Calculated properties

According to PBEsol, a sheet of Cr4S3OBr4 (+2% biaxial strain in its plane) has a net spin moment of 1.0 Bohr magnetons per atom.